First-principles data

Compound; Symmetry; Functional; Remark; ΔH_f [eV/atom]
tetragonal SnCd7S2Se6; P4mm; rSCAN; doubtful: it includes the strain energy of another functional's geometry; -0.61
tetragonal MoZrN2; P4/mmm; vdW-DF-C09; doubtful: it includes the strain energy of another functional's geometry; -1.37
CoAg; P-6m2; revPBE; -; 0.43
In5GaSb6; C2/m; PET-OMat-S (machine-learned potential); -; 0.05
orthorhombic ordered NiGe0.5Si0.5; Pmm2; PBE; doubtful: it includes the strain energy of another functional's geometry; -0.28
orthorhombic ordered FeGe1.5Si0.5; Fmm2; PBEsol; -; -0.21
Cd4S2SeTe; C2/m; LDA; -; -0.50
rhombohedral InGaO3; R32; PBEsol; -; -1.77
CuPt-type In0.5Al0.5P; -; LDA; doubtful: it includes the strain energy of another functional's geometry; -0.37
rhombohedral PbSnAs2; R3m; PBE; -; 0.10
trigonal ordered Ta0.5Nb0.5P; P3m1; PET-MAD-S 1.6 (machine-learned potential); -; -0.19
rhombohedral CuZnSn2O6; R3; PBEsol; doubtful: it includes the strain energy of another functional's geometry; -1.40